At the PBEsol on HSE06 geometries level, a Zr–Zr defect pair (Zr_Hf–Zr_Hf) in monoclinic HfO2 (charge -1, spin 1/2, about C1 symmetry, nucleus: Hf with 7 O at 2.05 to 2.25 Å, 5.76 Å from the atom with the most spin) (remark: hardly checked against measurements for such a metal; the isotropic part lacks core polarization) shows a ¹⁷⁷Hf Fermi contact hyperfine interaction of 14.7 MHz and an axial part (A∥ − A_iso)/2 of the ¹⁷⁷Hf hyperfine tensor of -0.44 MHz.